Computed values

Crystal & Symmetry & System & Functional & Remark & Result & measured \\
\hline
ordered Si0.5Ge0.25Sn0.25 & P3m1 & (11-20) surface plane, 6.2-Å-thick slab passivated with hydrogen & HSE & - & electron affinity 2.8 eV & - \\
zincblende Si0.5Sn0.5 & - & (110) surface plane, 12.7-Å-thick slab passivated with hydrogen & GGA-PBEsol & - & computed energy gap 0.9 eV & - \\
MnP-type NiSi & - & (001) surface plane, film 5.5 angstroms in thickness & r²SCAN & - & WF 4.3 eV & NiSi (Pnma): work function = 4.84 eV \\
W2NbS4Se2 & Cm & sheet, 1 layer & PBE+D3(BJ) & - & average nearest-neighbor distance 2.447 Å; geometric thickness (center to center of the outermost atoms) 3.369 Å; lattice parameter along the a axis 3.261 Å; lattice parameter b 16.97 Å & - \\
Ta2TiVB4 & P2/m & - & GGA-PBE & - & electronic DOS in a window of about ±0.4 eV centered on the Fermi energy 0.262 states/eV per atom & - \\
Ba2F2ClI & P4mm & - & r²SCAN & - & static dielectric constant ε_0 8 & - \\
ordered WS0.5Se1.5 & P-6m2 & iodine on the selenium site (I(Se)) (site 3 of 3), sublattice concentration 1/18 & optB88-vdW & doubtful: the moment doesn't fit the electron count, so bands are partly filled on this k-mesh & net spin magnetisation per cell 0.536 μ_B; highest spin magnetic moment among all atomic sites 0.107 μ_B & - \\
MgCd3HgTe5 & Imm2 & (100) surface, 4.7 Å film & GGA-PBE & - & electron affinity 3.8 eV & - \\
TiNbRu4Al2 & R-3m & (10-10) surface plane, film 3.7 angstroms in thickness & r²SCAN & - & WF 4.2 eV & - \\
ZrSnS4 & Imma & (110) surface, 10.3 Å film & HSE06@PBE & - & computed energy gap 2.0 eV & - \\
AgCuAl2 & Imm2 & (100) surface plane, film 5.8 angstroms in thickness & PW91 & - & electronic DOS in a window of about ±0.2 eV centered on the Fermi energy 0.299 states/eV per atom & - \\
ZrSiC2 & R3m & neutral O interstitial, 64-atom cell, from the pure elements & GGA-PBEsol & - & defect formation enthalpy ΔH_f -2.6 eV & - \\
Ni & Fm-3m & (111) surface, 8.1 Å film & GGA-PBE & - & electronic DOS in a window of about ±0.2 eV centered on the Fermi energy 1.811 states/eV per atom; degree of spin polarisation around E_F -81.12 %; highest spin magnetic moment among all atomic sites 0.681 μ_B & - \\
Ba3CdF8 & Pm & neutral F vacancy (site 6 of 8), 24-atom cell, from the pure elements & PW91 & doubtful: it includes the strain energy of another functional's geometry & defect formation enthalpy ΔH_f 5.6 eV & - \\
rutile TiO2 & P4_2/mnm & (110) surface plane, film 12.9 angstroms in thickness & HSE & - & computed energy gap 3.7 eV & bulk TiO2 (rutile, P42/mnm): band gap = 3.0 eV (direct) \\
β1-NiZn & P4/mmm & (110) surface plane, film 9.4 angstroms in thickness & WC & doubtful & WF 4.6 eV & - \\